We ran r²SCAN on the (11-20) surface of PbSnTe2 (R-3m) (9.0 Å film) and found that its surface energy is 0.24 J/m2.
When Ag2AlLa8(110) surface (C2/m) (14.8 Å thick film) is calculated with HSE06 (remark: doubtful: it includes the strain energy of another functional's geometry), the surface energy is 0.88 J/m2.
When Ge2LaNiRu(100) surface (I-4m2) (12.2 Å thick film) is calculated with HSE06 (remark: doubtful: it includes the strain energy of another functional's geometry), the surface energy is 1.51 J/m2.
When the (10-10) surface of CoNiAs (P-62m) (20.8 Å film) is calculated with HSE06 (remark: doubtful: it includes the strain energy of another functional's geometry), the surface energy is 1.78 J/m2.
When ScSiSm(100) surface (I4/mmm) (8.5 Å thick film) is calculated with MACE-MPA-0 (machine-learned potential), the surface energy is 1.09 J/m2.
When the (11-20) surface of PdNi2InSb (P3m1) (6.3 Å film) is calculated with HSE06 (remark: doubtful: it includes the strain energy of another functional's geometry), the surface energy is 1.11 J/m2.
We ran PET-OMat-S (machine-learned potential) on the (110) surface of Sr3Au2Sn (P4/mmm) (5.4 Å film) and found that its surface energy is 0.36 J/m2.
We ran HSE06 on Al5CoCu2Rh2(010) surface (Amm2) (4.2 Å thick film) (remark: doubtful: it includes the strain energy of another functional's geometry) and found that its surface energy is 1.62 J/m2.
When Ir3La8(0001) surface (R-3) (8.1 Å thick film) is calculated with MACE-MPA-0 (machine-learned potential), the surface energy is 0.58 J/m2.
We ran HISS on the (10-10) surface of SrAgIn (P-62m) (20.2 Å film) (remark: doubtful: it includes the strain energy of another functional's geometry) and found that its surface energy is 0.67 J/m2.
We ran MACE-MPA-0 (machine-learned potential) on BiO4V(100) surface (C2) (12.6 Å thick film) and found that its surface energy is 0.28 J/m2.
When Hf2Ir3Mg(101) surface (P4/mmm) (9.0 Å thick film) is calculated with WC (remark: doubtful: it includes the strain energy of another functional's geometry), the surface energy is 2.47 J/m2.
We ran PBEsol on fcc Co(111) surface (6.0 Å thick film) and found that its surface energy is 2.53 J/m2. In the lab, Co (Fm-3m) shows a mean surface energy of 1.95 J/m² (solid at melting point).
When the (100) surface of Ru2NiCuAl4 (I4mm) (4.0 Å film) is calculated with PBEsol, the surface energy is 2.18 J/m2.
We ran optB88-vdW on Cu2Pt(001) surface (I41/amd) (11.1 Å thick film) (remark: doubtful: it includes the strain energy of another functional's geometry) and found that its surface energy is 2.01 J/m2.
We ran PET-MAD-S 1.6+D3(BJ) (machine-learned potential) on BaBiHgNa(110) surface (F-43m) (14.1 Å thick film) and found that its surface energy is 0.48 J/m2.
We ran mBEEF on the (10-10) surface of La2Zn3Al6 (P-62m) (6.7 Å film) (remark: doubtful: it includes the strain energy of another functional's geometry) and found that its surface energy is 1.18 J/m2.
When IrScY(001) surface (Pnma) (12.8 Å thick film) is calculated with r²SCAN, the surface energy is 1.20 J/m2.
When Ba6InMg2(100) surface (Fmmm) (12.1 Å thick film) is calculated with HSE06 (remark: doubtful: it includes the strain energy of another functional's geometry), the surface energy is 0.36 J/m2.
We ran mBEEF on the (10-11) surface of HfFe6Sn6 (P6/mmm) (8.1 Å film) (remark: not the ground state; doubtful: it includes the strain energy of another functional's geometry) and found that its surface energy is 1.05 J/m2.
We ran HSE06 on CrB-type BV(100) surface (4.5 Å thick film) (remark: doubtful: it includes the strain energy of another functional's geometry) and found that its surface energy is 4.77 J/m2.
When Co6Ga5Hf(010) surface (Cmmm) (12.2 Å thick film) is calculated with r²SCAN, the surface energy is 1.48 J/m2.
When GeNi6Zn2(10-10) surface (P-62m) (17.6 Å thick film) is calculated with vdW-DF2 (remark: doubtful: it includes the strain energy of another functional's geometry), the surface energy is 1.16 J/m2.
When SeTi(110) surface (Pnma) (6.0 Å thick film) is calculated with PBEsol, the surface energy is 1.28 J/m2.
When FeIr8(100) surface (I4/mmm) (8.1 Å thick film) is calculated with MACE-MPA-0 (machine-learned potential), the surface energy is 2.91 J/m2.
When chalcopyrite GaInSb2(110) surface (6.7 Å thick film) is calculated with PBEsol, the surface energy is 0.52 J/m2.
We ran HSE03 on the (001) surface of CaBi2O4 (C2/m) (18.3 Å film) (remark: doubtful: it includes the strain energy of another functional's geometry) and found that its surface energy is 0.19 J/m2.
When Cu2PuSi2(100) surface (I4/mmm) (3.9 Å thick film) is calculated with LDA (remark: not the ground state; doubtful: it includes the strain energy of another functional's geometry), the surface energy is 1.89 J/m2.
When CaNi4Sb2(100) surface (P42/mnm) (3.8 Å thick film) is calculated with LDA (remark: doubtful: it includes the strain energy of another functional's geometry), the surface energy is 1.51 J/m2.
When Pb2S3Se3Sn4(110) surface (P2/m) (10.8 Å thick film) is calculated with vdW-DF2 (remark: doubtful: it includes the strain energy of another functional's geometry), the surface energy is 0.32 J/m2.
We ran PBEsol on the (100) surface of CaPd4In2 (P42/mnm) (3.9 Å film) and found that its surface energy is 1.34 J/m2.
When AlCCrTa(11-20) surface (P-6m2) (6.0 Å thick film) is calculated with PET-OMat-S (machine-learned potential), the surface energy is 2.49 J/m2.